Simulation summary

When Hg<sub>2</sub>Mo<sub>2</sub>O<sub>7</sub> in No. 2 is calculated with r2SCAN, the net moment is 0.0 μB/atom.

When orthorhombic GeSe is calculated with optB86b-vdW, the net moment is 0.0 μB/atom.

When NaNbO<sub>3</sub> in No. 161 is calculated with r2SCAN, the net moment is 0.0 μB/atom.

When Cs3OsO4 in I4/mmm is calculated with r2SCAN (remark: the magnetic order is undecided), the net moment is 0.0 μB/atom.